{"compound": "Si", "system": "Al_Si, ground-state configuration in each charge state", "method": "DD-r2SCAN", "triply degenerate eigenvalue of the elastic dipole tensor (q = -1, E_F = E_v, > 0 for dilatation of the crystal) [eV]": 3.3}
{"compound": "zinc-blende SiGe", "system": "Cr_Si, ordered phase of the alloy, minimum-energy defect configuration at each q", "method": "hybrid DFT (HSE06)", "remark": "not checked against measurements", "one third of the trace of the isotropic elastic dipole tensor, Tr(P)/3, in the 0 charge state (positive if the defect expands the lattice) [eV]": 3.0}
{"compound": "B2 NiAl", "space_group": "No. 221", "system": "Y_Al", "method": "DFT (PBEsol)", "remark": "not checked against measurements", "diagonal component of the isotropic elastic dipole tensor, P_11 = P_22 = P_33 (positive for lattice expansion) [eV]": 15.0}
{"compound": "B2 RuAl", "system": "Pd_Al", "method": "DFT (PBEsol)", "remark": "not checked against measurements", "diagonal component of the isotropic elastic dipole tensor, P_11 = P_22 = P_33 (positive for lattice expansion) [eV]": 3.2}